Q: What does HSEsol give for MoRuRhPt (No. 47)?
A: The computed energy band gap is 0.00 eV.

Task: estimate the DFT-PBEsol result for ordered Sr0.5Ca0.5IrSi (No. 99).
Answer: cell parameter a 4.081 Å, c-axis lattice parameter 7.550 Å, crystal density 7.504 g/cm3 and mean NN distance 2.642 Å

Task: estimate the PET-OMat-S (machine-learned potential) result for Ta2Ti2CN (No. 44).
Answer: E_form -0.84 eV/atom

Task: estimate the LAK result for MgHfPd2 (No. 225).
Answer: electronic density of states near the Fermi level (within about 0.2 eV) 0.538 states/eV per atom and ⟨v_F⟩ 6.398 10⁵ m/s

Task: estimate the DFT-PBEsol result for Sr2P2O7 (No. 12).
Answer: minimum optical phonon frequency ω_min at the Γ point (imaginary modes negative) 52.60 cm^-1, mean clamped-ion dielectric constant 2.733 and directionally averaged long-wavelength refractive index 1.653

Q: What does DFT-HSE06 give for CaMgTl2Cl6 (R-3)?
A: The effective mass of electrons is 0.58 m₀.

Q: What does DFT-PBEsol give for TaPd5 (Cmmm) (remark: without LO-TO splitting)?
A: The highest phonon wavenumber at q = 0 (without LO–TO splitting) is 220 cm^-1.

Task: estimate the DFT-PBEsol result for BaPdAgIn (No. 160).
Answer: Debye temperature (elastic) 187.0 K

Q: What does AM05 give for Zr3NbPd2 (No. 123)?
A: The electronic density of states near the Fermi level (within about 0.2 eV) is 1.094 states/eV per atom.

Q: What does DFT-r2SCAN give for YCu (Pm-3m)?
A: The cell volume per atom is 20.8 A^3/atom.

Q: What does rev-vdW-DF2 give for PtPd2 (Cmcm)?
A: The cell volume per atom is 15.2 A^3/atom.

Task: estimate the rev-vdW-DF2 result for α-O (C2/m) (at 4.5 GPa).
Answer: cell volume per atom 12.8 A^3/atom